NiAs-type AlAs (P63/mmc), Si substituting for As, 1 in 36 by r2SCAN+SOC → average DOS within approximately ±0.4 eV of the Fermi level 0.210 states/eV per atom
rhombohedral In<sub>7</sub>N<sub>2</sub>P<sub>2</sub>Sb<sub>3</sub> (No. 160), point defect Va<sub>In</sub><sup>0</sup> (site 5 of 7), 42-site supercell by r2SCAN → average DOS within approximately ±0.4 eV of the Fermi level 0.245 states/eV per atom
Zr4Sb2AsP (P-3m1), neutral Zr vacancy (3-fold site), 32-atom cell by PBEsol → average DOS within approximately ±0.4 eV of the Fermi level 0.467 states/eV per atom
Sc3CAs (Cmcm), neutral C vacancy, 30-atom cell by r2SCAN → average DOS within approximately ±0.4 eV of the Fermi level 0.704 states/eV per atom
B2 CaPd, point defect Va<sub>Pd</sub><sup>0</sup>, 32-site supercell by r2SCAN+rVV10 → average DOS within approximately ±0.4 eV of the Fermi level 0.352 states/eV per atom
tetragonal CoRhSi<sub>2</sub>Sr (No. 119), point defect Rh<sub>Co</sub><sup>0</sup>, 25-site supercell by HSE12s → average DOS within approximately ±0.4 eV of the Fermi level 0.238 states/eV per atom
tetragonal CaMg<sub>4</sub>Pd<sub>2</sub> (No. 136), point defect Cd<sub>Mg</sub>, 1-in-16 replacement by HSE06 → average DOS within approximately ±0.4 eV of the Fermi level 0.359 states/eV per atom
triclinic AuBiCu<sub>5</sub>Sn<sub>5</sub> (No. 1), point defect Au<sub>i</sub><sup>0</sup>, 24-site supercell by HSE06 → average DOS within approximately ±0.4 eV of the Fermi level 0.294 states/eV per atom
rhombohedral MnS<sub>6</sub>TiZr<sub>2</sub> (No. 146) by LDA → average DOS within approximately ±0.4 eV of the Fermi level 0.491 states/eV per atom, spin polarisation in the vicinity of the Fermi level -19.09 %, largest atomic spin magnetic moment 3.999 μB
Ca2HfZrSb4 (P2/m) by r2SCAN → average DOS within approximately ±0.4 eV of the Fermi level 0.207 states/eV per atom
hexagonal AsHfSbZr (No. 186), point defect Ti<sub>Zr</sub>, 1-in-8 replacement by PBEsol → average DOS within approximately ±0.4 eV of the Fermi level 0.309 states/eV per atom
monoclinic C<sub>5</sub>MoTa<sub>2</sub>Zr<sub>2</sub> (No. 8), point defect P<sub>C</sub> (next to 6 Ta), 1-in-15 replacement by r2SCAN+SOC → average DOS within approximately ±0.4 eV of the Fermi level 0.336 states/eV per atom
Ta6NbN7 (Amm2), neutral N interstitial, 28-atom cell by r2SCAN → average DOS within approximately ±0.4 eV of the Fermi level 0.153 states/eV per atom
monoclinic La<sub>3</sub>Ni<sub>8</sub>Sn (No. 8), point defect Va<sub>Ni</sub><sup>0</sup> (site 4 of 4), 36-site supercell by LDA → average DOS within approximately ±0.4 eV of the Fermi level 0.766 states/eV per atom
monoclinic CHf<sub>4</sub>N<sub>7</sub>Zr<sub>4</sub> (No. 8) by PBEsol → average DOS within approximately ±0.4 eV of the Fermi level 0.292 states/eV per atom
monoclinic Hf<sub>2</sub>Pt<sub>3</sub>Se<sub>5</sub>Te<sub>5</sub> (No. 8), point defect Cl<sub>Se</sub> (site 1 of 5), 1-in-10 replacement by TM → average DOS within approximately ±0.4 eV of the Fermi level 0.235 states/eV per atom
orthorhombic LaMg<sub>2</sub>Pt (No. 63), point defect In<sub>Mg</sub>, 1-in-12 replacement by PBEsol → average DOS within approximately ±0.4 eV of the Fermi level 0.550 states/eV per atom
Co4B3 (C2/c) by HSE06 (remark: doubtful: the cells may be in different spin or electronic states, so their differences needn't come from the stated change) → average DOS within approximately ±0.4 eV of the Fermi level 0.236 states/eV per atom, spin polarisation in the vicinity of the Fermi level -1.72 %, largest atomic spin magnetic moment 1.481 μB
Pt3Si (Pnma), Ge substituting for Si, 1 in 8 by HSE06 → average DOS within approximately ±0.4 eV of the Fermi level 0.208 states/eV per atom
HfNb<sub>2</sub>S<sub>8</sub>Ta, point defect N<sub>S</sub> (next to 2 Nb and 1 Ta) in a sheet, 1-in-24 replacement by HSE06 → average DOS within approximately ±0.4 eV of the Fermi level 0.198 states/eV per atom
monoclinic PdPt<sub>5</sub>Se<sub>12</sub> (No. 12), point defect As<sub>Se</sub> (site 4 of 4), 1-in-24 replacement by TASK → average DOS within approximately ±0.4 eV of the Fermi level 0.144 states/eV per atom
tetragonal AuNiV<sub>2</sub> (No. 123) by r2SCAN → average DOS within approximately ±0.4 eV of the Fermi level 0.981 states/eV per atom
tetragonal Ge<sub>2</sub>Mn<sub>2</sub>Yb (No. 139), point defect Va<sub>Ge</sub><sup>0</sup>, 25-site supercell by r2SCAN (remark: 4f moments left out) → average DOS within approximately ±0.4 eV of the Fermi level 0.585 states/eV per atom, spin polarisation in the vicinity of the Fermi level -21.96 %, net magnetic moment of the simulation cell (spin only) 27.51 μB, largest atomic spin magnetic moment 3.266 μB
tetragonal strontium copper oxychloride (No. 139), point defect I<sub>Cl</sub>, 1-in-10 replacement by HSEsol → average DOS within approximately ±0.4 eV of the Fermi level 0.093 states/eV per atom